Simulation summary

We ran PBEsol+D3(BJ) on CeB6 [#221] and found that its total magnetic moment per atom is 0.09 μB/atom. When FeCoPd [P3m1] is calculated with LDA, the total magnetic moment per atom is 1.54 μB/atom. We ran LDA on CaMgMn2Bi4 [#25] (at p = 4 GPa) (remark: doubtful: the cell isn't fully relaxed) and found that its total magnetic moment per atom is 0.00 μB/atom. When LiMn2S4 [#227] (-2.25% strain applied along the [110] axis) is calculated with AM05, the total magnetic moment per atom is 0.71 μB/atom.